| compound | space group | system | lab value | theory | remark | result |
|---|---|---|---|---|---|---|
| CsCuO2 | Cmcm | - | - | PBE | doubtful | orientationally averaged effective hole mass (harmonic average) 3.744 m_0 |
| tetragonal NbRuCoAl | P4mm, tetragonal | ε$_{biax}$ = -2.4% in the (001) plane | - | r2SCAN | without LO-TO splitting | highest-frequency Γ mode without LO–TO splitting 373 cm-1 |
| monoclinic ZrS$_{3}$ | P2$_{1}$/m, monoclinic | ε$_{biax}$ = +2% in the (001) plane | unstrained ZrS3 (ZrSe3 type, P21/m): smallest direct gap = 2.57 eV (single crystal, E perpendicular to b, optical absorption) | r²SCAN+rVV10 | - | calculated minimum vertical band gap 1.603 eV |
| trigonal Li$_{2}$BiGaO$_{4}$ | P$\bar{3}$m1, trigonal | - | - | PBEsol | doubtful | orientationally averaged effective hole mass (harmonic average) 2.025 m_0 |
| orthorhombic SnHfSiO$_{6}$ | P222$_{1}$, orthorhombic | P2221 chemical order, 100% hetero-pairs | - | PBE | - | volume per atom 20 Å3/atom |
| trigonal Sn$_{2}$S$_{2}$SeTe | P3m1, trigonal | ε$_{biax}$ = +1% in the (0001) plane | - | PBE+D3 | - | volume per atom 27 Å3/atom |
| Ba2CoWO6 | Fm-3m | - | - | LDA | doubtful: it includes the strain energy of another functional's geometry | formation enthalpy -2.8 eV atom⁻¹ |
| rhombohedral CoNiO$_{2}$ | R$\bar{3}$m, rhombohedral | +2.4% biaxial (11$\bar{2}$0) strain at constant perpendicular cell length | - | rigid-ion Morse (force field) | - | strain-induced change in total energy 13.20 meV/atom; average of the two in-plane principal stresses (tension taken as positive) 8.857 GPa |
| monoclinic In$_{2}$GaAlN$_{4}$ | Pm, monoclinic | sheared by +1.8% between the [001] and [010] axes | - | GFN1-xTB (tight binding) | - | strain-induced change in total energy 0.567 meV/atom; τ$_{shear}$ 0.687 GPa |
| trigonal MgZnO$_{2}$ | P3m1, trigonal | +3% biaxial (11$\bar{2}$0) strain at constant perpendicular cell length | - | MACE-MPA-0 (machine-learned potential) | - | strain-induced change in total energy 17.34 meV/atom; average of the two in-plane principal stresses (tension taken as positive) 6.997 GPa |
| Ag2PbSnO4 | P-3m1 | at 4 GPa | - | LDA | - | density of states within about 0.2 eV of the Fermi energy 0.318 states/eV per atom |
| PbVSe3 | Pm-3m | - | - | PBEsol | not the ground state | volume per atom 23 Å3/atom |
| half-Heusler MgAuSn | - | P = 6 GPa | - | PBE | - | lowest Γ-point phonon frequency excluding acoustic modes (imaginary reported as negative) 145.5 cm-1 |
| tetragonal SrZrO3 | I4/mcm | - | - | PBEsol | doubtful | orientationally averaged effective hole mass (harmonic average) 2.381 m_0 |
| orthorhombic VSe | Cmcm, orthorhombic | - | - | LDA | - | largest local magnetic moment (spin contribution) 1.811 μB |
| cubic AlSb | F$\bar{4}$3m, cubic | ε$_{biax}$ = -1.5% in the (001) plane | - | SevenNet-0 (machine-learned potential) | - | strain-induced change in total energy 2.738 meV/atom; average of the two in-plane principal stresses (tension taken as positive) -0.981 GPa |